Simulation summary

Compound & Case & Method & Remark & Quadrupole coupling eQVzz/h of ⁴⁷Ti [MHz] \\
\hline
ferroelectric orthorhombic HfO$_{2}$ & $\mathrm{Ti_{Hf}}$–$\mathrm{Zr_{Hf}}$, charge -1, spin 1/2, about C1 symmetry, nucleus: Ti with 7 O at 2.03 to 2.39 Å, part of the defect and with the most spin & DD-PBE0 on HSE06 geometries & not checked against measurements; the electron may be partly the host's own & 58.2 \\
rutile (TiO$_{2}$) & $\mathrm{Mg_{Ti}}$–$\mathrm{V_{O}}$, charge -1, spin 1/2, about C1 symmetry, nucleus: Ti with 6 O at 1.97 to 2.05 Å, with the most spin & r²SCAN on HSE06 geometries & not checked against measurements & 13.2 \\